Y4Sb3Se [Cmmm] / r²SCAN+rVV10 / V/N: 28.1 Å3/atom